First-principles data

According to r2SCAN+rVV10, a rearranged configuration of clean monoclinic ZrO₂(001) after Br-for-O substitution (0.9 O nm⁻², 2 Br per O) (1.07 nm² surface cell) has a mean Bader charge before the modification (surface Zr bonded to 1 Br of the added atoms) of 2.62 e, a mean Bader charge after the modification (surface Zr bonded to 1 Br of the added atoms) of 2.58 e, a mean length of the intact back bonds to O before the modification (surface Zr bonded to 1 Br of the added atoms) of 2.104 Å and a mean length of the intact back bonds to O after the modification (surface Zr bonded to 1 Br of the added atoms) of 2.089 Å.
According to PBE0-D3(BJ) on r2SCAN+rVV10 geometries, one H2 molecule in ZnSnO₃ (amorphous) (bottleneck geometry for a single cell: centre to nearest atom of the empty glass 1.38 Å, shortest guest–glass separation H···Zn 1.87 Å) (remark: not checked against measurements; a learned potential made the glass; bonds of the glass change; for the intact gas, which may also react with the glass; the gas reacts beyond the saddle; the energy may include a settling of the glass) has a barrier to permeation (highest point of the easiest path through the glass, relative to the free gas) of 1.54 eV and a barrier to diffusion (highest point of the easiest path through the glass, relative to the lowest site) of 1.31 eV.
According to DFT-PBEsol, the band of the Hf-Cl stretch of Cl bonded to Hf (one mode per cell) at the reacting site after the step O-HfCl3* + H2O → O-HfCl2(OH)* + HCl (earlier: HfCl4 binds at O-H and loses Cl as HCl) on α-cristobalite SiO₂(101) slab bearing 4.9 single silanols (≡Si-OH) per square nanometer of surface (cell area 1.6 nm²) (remark: not checked against measurements; the product may have lower forms; less sure, as it couples to atoms that were held) has an infrared intensity (per cell, field normal to the surface) of 31 km/mol.
At the ωB97X-D3(BJ) level, the transition state of the gas-phase protolysis Ir(acac)(CO)2 + HBr → IrBr(CO)2 + Hacac (singlet path; Hacac: acetylacetone (enol), acac: acetylacetonate) shows a magnitude of the imaginary frequency of 135 cm-1 and a total Hirshfeld charge on the first reactant's atoms of 0.26 e.
At the HISS level, an In dangling bond (backed by two As and two O) with Si in place of the In near the interface of Al2O3 on In-terminated InAs(001) (1.0 Å beneath interface 1 in InAs, upper cation-terminated (001) InAs–Al₂O₃ interface) (remark: one site in one model; a hybrid's energy for a metal is a doubtful reference; not checked against measurements) shows a passivation reaction energy (negative if exothermic) exchanging atoms with Si and tetragonal In (Fermi level at mid-gap of InAs) of 0.25 eV.
At the HSE06 on r2SCAN+rVV10 geometries level, a bilayer of α-In2Se3-type Al2Se3 (fourfold side down) in AbBcA BaAcB stacking (stacking written from the bottom layer up, anion sites capitalized) (remark: not checked against measurements) shows a calculated band gap of 0.45 eV.
According to DFT-HSE06, the vacancy–selenium complex (V_As–Se_As) in cubic GaAs (in the lowest-energy configuration along its migration path) (remark: a rival form or path lies close; the same calculation in r2SCAN missed its lab check) has a relaxation volume (charge -2, Fermi level at the valence band top) of -6.0 Å³ and a relaxation volume (charge -2, Fermi level at the conduction band bottom) of -43.5 Å³.
According to DFT-PBEsol, cubic ZrN in Fm3̄m (uniaxial deformation normal to the (111) planes, Poisson effect suppressed) (remark: past the first instability in r2SCAN) has a true tensile stress (at 36% tensile strain) of 81.3 GPa, a true tensile stress (at 39% tensile strain) of 83.4 GPa, a true tensile stress (at 42% tensile strain) of 84.8 GPa, a true tensile stress (at 45% tensile strain) of 85.2 GPa, a true tensile stress (at 48% tensile strain) of 84.7 GPa and a true tensile stress (at 51% tensile strain) of 83.1 GPa.
According to r2SCAN ΔSCF on HSE06 geometries, an O atom (bonded to 2 Si at 1.58 to 1.68 Å with an angle of 159°; 2.6 Å from the defect's centre; 0.6 Å into the amorphous SiO2 from the interface) at a regular Si-Si bond with added F (charge +1; 0.2 Å into the amorphous SiO2 from the interface) in a stack of SiO₂ on (001) silicon (remark: atoms' shifts narrowly missed their lab check; one small model of the interface) has a core-level O 1s binding-energy shift (relative to the same atom without the defect) of 1.35 eV.
At the ωB97X-V level, the product complex of the gas-phase abstraction Ni(acac)2 + NH2 → Ni(CH3C(O)CHC(CH2)O)(acac) + NH3 (quartet; acac: acetylacetonate) shows a C-H distance (bond that the reaction breaks) of 5.76 Å, a C-H Mayer bond order (bond that the reaction breaks) of 0.00, a N-H distance (bond that the reaction forms) of 1.02 Å and a N-H Mayer bond order (bond that the reaction forms) of 0.97.
According to harmonic transition-state theory on RPBE//rev-vdW-DF2, the reaction SiCl₄* → SiCl₃* + Cl* on Si-terminated NiSi₂(111) precovered with 1.7 PF₃ per nm² (surface cell area 1.15 nm²) (remark: only an estimate, as no saddle converged; may be too fast, as any rise to the separated fragments isn't counted; the reactant is unbound in this method, so this means little) has a log10 of the forward rate constant in s⁻¹ (200 °C) of 2.9, a log10 of the forward rate constant in s⁻¹ (300 °C) of 4.5 and a log10 of the forward rate constant in s⁻¹ (400 °C) of 5.7.
According to rev-vdW-DF2, BH₂* on F-precovered Ir(211), 14.6 F nm⁻² (surface cell area 1.09 nm²) (remark: this method missed its lab check on clean surfaces; the layer rearranges into a higher form than its reference, and a lower one may exist; the layer has a lower arrangement that the search missed) has a formation energy (against BH3(g) and H2(g)) of -1.82 eV.